DFT results

[HSE06] near-interface V_O at the 4H-SiC(11-20)/SiO2 interface, 3.9 Å into the amorphous SiO2 from interface 1, at a site bonded to 2 Si, Fermi level at the VBM of 4H-SiC, against O2 molecules (remark: one site in one model; not checked against measurements): formation energy of the defect with charge q = +1 = 6.96 eV, formation energy of the defect with charge q = 0 = 5.50 eV
[optB88-vdW//rev-vdW-DF2] CCHCHCC* on Rh(211) (remark: the same calculation in rev-vdW-DF2 missed its lab check): energy of formation from CH4(g) and H2(g) = 5.15 eV
[rev-vdW-DF2] cyclic CCHCHCHCH adsorbed on Si-terminated TaSi2(10-12) (remark: this method missed its lab check): energy of formation from CH4(g) and H2(g) = 5.28 eV
[DD-PBE0] molecular O2 interstitial defect in low-density a-InGaZnO4 (4.75 g/cc), at a site beside a void where it rests at charge 0 as a triplet O2 molecule, with O bonded to no metal, and O bonded to no metal, Fermi level at the conduction band minimum, against O2 gas (remark: a learned potential made the glass; not checked against measurements, and a related check on crystals missed; without dispersion; one site in one model): formation energy at charge 0 = -0.02 eV, formation energy at charge -1 = -1.56 eV, formation energy at charge -2 = -2.22 eV